DFT results

rock-salt SnS (space group Fm-3m), Au substituting for Sn, 1 in 16 / GGA-PBEsol / lattice constant a 5.697 Å / mean distance from the doped site to its 6 nearest neighbours 2.782 Å / change in volume per atom -2.353 %